Simulation summary

TASK gives interstitial C near the nitrided SiO$_{2}$/4H-SiC(11-20) interface (0.9 Å into the 4H-SiC from interface 2, bonded to 1 O at charge +2, bonded to 1 N + 3 Si at charge -2) (remark: one site in one model; not converged with the cell's size; its depth differs with its charge; the same calculation in HSE06 missed its lab check) an effective correlation energy U (charge +1) of 0.34 eV.